Task: estimate the r²SCAN+rVV10 result for the band of the twist of SiH2 bonded to Ge and Si (mixed with the rock of SiH3 bonded to Si; one mode per cell) at the reacting site after the step Si2H6(g) → Si2H5* + H* (at two bonded surface atoms (bare Ge and bare Ge)) on Si(110) slab with H atoms on the remaining surface sites (lateral cell size 1.3 nm²) (remark: not checked against measurements; this method's intensities are noisy on Si and Ge, and weak ones by twofold or more; the product may have lower forms).
Answer: IR intensity per cell with the field normal to the surface 2.1 km/mol

Q: What does r²SCAN+rVV10 give for the band of the Si-O stretch of OH bonded to Si (mixed with the motion of the slab's own bonds; one mode per cell) at the reacting site after the step O-H* + SiMe3Cl → O-SiMe2Cl* + CH4 on amorphous SiO<sub>2</sub> surface with 4.1 OH groups per nm² (lateral cell size 1.5 nm²) (remark: not checked against measurements; one small patch, and a learned potential made the glass; the product may have lower forms; less sure, as it couples to atoms that were held)?
A: The IR intensity per cell with the field normal to the surface is 51 km/mol.